{"formula": "La3 Pd5 Si1", "sg": "Imma", "case": "neutral vacancy on the Pd sublattice (V_Pd)", "xc": "DFT-r2SCAN", "ΔM_tot per vacancy [Bohr magnetons]": 0.00}
{"formula": "F5 Li1 Sn1", "sg": "C2/c", "xc": "DFT-HSE06", "theoretical VBM–CBM gap [eV]": 7.3}